F<sub>6</sub>KLi<sub>2</sub>Tl (R3) | r2SCAN meta-GGA | E<sub>f</sub> -2.66 eV per atom
NiPdSe<sub>2</sub> (P-1) | r2SCAN meta-GGA | Ni 3d orbital occupancy per atom 8.6 | occupied Ni 3d band centre relative to E<sub>F</sub> -2.40 eV | Pd 4d orbital occupancy per atom 9.0 | occupied Pd 4d band centre relative to E<sub>F</sub> -2.83 eV | Se 4p orbital occupancy per atom 4.4 | occupied Se 4p band centre relative to E<sub>F</sub> -3.60 eV
barium chromate (BaCrO<sub>4</sub>) (Cmcm) | r2SCAN meta-GGA | energy above the ground-state hull 36 meV atom⁻¹ | E<sub>coh</sub> per atom 5.36 eV per atom | theoretical density 3.91 g/cm3; vs observed: BaCrO4 (hashemite, Pnma): density = 4.5 g/cm³
Ag<sub>2</sub>BaGaZn (Imm2) | r2SCAN meta-GGA | avg. Bader vol. (Ba) 26.9 Å3 | avg. Bader vol. (Ag) 24.1 Å3 | avg. Bader vol. (Zn) 19.6 Å3 | avg. Bader vol. (Ga) 22.2 Å3
Ca<sub>2</sub>O<sub>6</sub>SbSn (P2<sub>1</sub>/m) | r2SCAN meta-GGA | principal EFG component V<sub>zz</sub> at the Sn site 2.25 ×10²¹ V/m² | η<sub>Q</sub>(Sn) 0.62 | principal EFG component V<sub>zz</sub> at the Sb site -1.93 ×10²¹ V/m² | η<sub>Q</sub>(Sb) 0.81 | Sb quadrupolar coupling constant C<sub>Q</sub> (absolute value) 25.4 MHz | highest nuclear quadrupole resonance frequency of antimony 6.92 MHz
Al<sub>6</sub>CoPd<sub>3</sub> (P3m1) | r2SCAN meta-GGA | unscreened free-electron (Drude) plasma energy 5.30 eV | smallest principal Drude plasma energy ħω_p 4.18 eV | lowest plasmon energy ħω_pl 17.13 eV | total solar absorptance of an opaque surface 43 % | luminous transmittance T<sub>lum</sub> for a 10 nm thin film 33 % | hyperbolic bandwidth 0.00 eV
V3C2 (Cmcm) | r2SCAN meta-GGA | imaginary part of the interband dielectric function at 0.5 eV 57 | imaginary part of the interband dielectric function at 0.75 eV 49 | imaginary part of the interband dielectric function at 1 eV 44 | imaginary part of the interband dielectric function at 1.25 eV 37 | imaginary part of the interband dielectric function at 1.5 eV 33 | imaginary part of the interband dielectric function at 2 eV 24
CsRbSrF4 (I4mm) | r2SCAN meta-GGA | E<sub>f</sub> -3.41 eV per atom